Computed values

[r2SCAN+SOC] Hf3Ru2Ga (P4/mmm, No. 123): V/N = 17 Å^3/atom
[PET-MAD-S 1.6 (machine-learned potential)] Ga2AlN2P (Imm2, No. 44): V/N = 14 Å^3/atom
[r2SCAN meta-GGA] Hg2Zn2STe3 (Cm, No. 8), antimony-on-zinc substitution (next to 4 Te), 1 of 8 replaced: substitution energy E_sub = 2.7 eV
[r2SCAN meta-GGA] LaRuAsO (P4/nmm), Zr substituting for La, 12.5% Zr: N(E) within ~0.4 eV of E_F = 0.235 states/eV per atom
[HSE06 hybrid DFT] CaMnSb2 (P4/nmm, No. 129), (101) slab, 11.9 Å thick (remark: not the ground state; doubtful): WF = 4.5 eV
[r2SCAN meta-GGA] In5NAs2Sb2 (Cm): calculated VBM–CBM gap = 0.0 eV
[DFT (PBEsol)] La5Si2Te (Fmmm), neutral La vacancy (site 2 of 3), 32-atom cell: N(E) within ~0.4 eV of E_F = 1.052 states/eV per atom
[HSEsol] LaPo (lanthanum polonide) (Fm-3m, No. 225): bulk modulus = 58 GPa
[HSE12s] CaAg3Ga3 (P21/m), (010) surface, 8.7 Å film: calculated VBM–CBM gap = 0.0 eV
[Hartree-Fock] VB2F8 (C2/m, No. 12), neutral vacant boron site, 33-site supercell: net spin magnetisation per cell = 6 Bohr magnetons, highest spin magnetic moment among all atomic sites = 1.785 Bohr magnetons
[PET-OMat-S (machine-learned potential)] MgCd2Se3 (Imm2), (010) surface, 19.2 Å film: surface energy = 0.3 J/m²
[r2SCAN+SOC] CdZn2STe2 (Imm2, No. 44): hole effective mass (harmonic mean over directions) = 0.220 m_0
[r2SCAN meta-GGA] PtOF2 (Pca21, No. 29), 2D form, 1L (remark: doubtful: it includes the strain energy of another functional's geometry): formation enthalpy = -1.1 eV atom⁻¹
[DFT (PBEsol)] Nb3WMo2, film, in (001) orientation,, t_film ≈ 14 Å, surface ∥ parent {110}_cubic, outermost Mo → Co (remark: doubtful): N(E) within ~0.2 eV of E_F = 0.847 states/eV per atom
[r2SCAN+rVV10] Au5GaSn4 (P1, No. 1), neutral vacant gold site (site 4 of 5), 30-site supercell, all Δμ = 0 relative to the elemental phases (remark: doubtful: it includes the strain energy of another functional's geometry): formation energy = 0.7 eV
[DFT-LDA] Hf8PtAu15Al8 (F-43m, No. 216) (remark: doubtful): N(E) within ~0.4 eV of E_F = 0.273 states/eV per atom
[PBEsol+D3(BJ)] antifluorite lithium sulfide (Fm-3m, No. 225), (110) slab, 22.1 Å thick: conduction band minimum below the vacuum level = 2.1 eV
[SevenNet-0 (machine-learned potential)] thortveitite-type In2Ge2O7 (C2/m), Bi substituting for Ge, 1 in 6: substitution energy E_sub = 3.6 eV
[DFT (PBEsol)] YCr4Cu3O12 (Im-3): N(E) within ~0.4 eV of E_F = 0.441 states/eV per atom, electron spin polarization in an energy window around E_F = 65.58 %, highest spin magnetic moment among all atomic sites = 1.735 Bohr magnetons
[DFT (PBEsol)] TiV3N2 (Imma, No. 74) (remark: doubtful: the cell and its end members may not have kept one structure): mixing energy relative to Ti2N and V2N in the P42/mnm structure = 7.008 meV/atom
[r2SCAN+D3(BJ)] K4ThO4 (C2/m, No. 12), (010) slab, 7.5 Å thick (remark: doubtful: it includes the strain energy of another functional's geometry): surface energy = 0.7 J/m²
[HSE06 hybrid DFT] Ca4Mg4Si3Ge (I4mm, No. 107): calculated VBM–CBM gap = 0.5 eV
[r2SCAN+rVV10] TaVCo (P4/nbm, No. 125): V/N = 14 Å^3/atom
[rVV10] Hf2ZrTiSe8 (C2/m), V substituting for Hf, 1 in 8 (remark: doubtful: the moment doesn't fit the electron count, so bands are partly filled on this k-mesh): calculated energy gap between occupied and unoccupied states = 0.000 eV
[HSEsol] Sr4Ca3Zn2 (C2/m, No. 12): N(E) within ~0.2 eV of E_F = 0.917 states/eV per atom
[r2SCAN meta-GGA] rhombohedral KNbO3 (R3m): calculated VBM–CBM gap = 2.7 eV
[DFT (PBEsol)] BeCdO2 (I-42d, No. 122), (110) slab, 4.9 Å thick: surface energy = 1.0 J/m²
[SevenNet-l3i5 (machine-learned potential)] Ca2ZrO4 (Pbam, No. 55): formation enthalpy = -3.2 eV atom⁻¹
[r2SCANh] In2Ga3PSb4 (Cm, No. 8), neutral vacant antimony site (next to 3 Ga and 1 In), 30-site supercell: highest spin magnetic moment among all atomic sites = 0.085 Bohr magnetons
[r2SCAN+D3(BJ)] NbMo3S2Se6 (P-6m2), Te substituting for Se (site 3 of 3), 1 in 18: substitution energy E_sub = 0.8 eV
[DFT (PBEsol)] RuTlTeO6 (P312): min. optical phonon freq. at Γ (imag. as negative) = 83.83 cm-1
[HLE17] Sb4Se3Te3 (Immm), (010) surface, 9.1 Å film: WF = 5.4 eV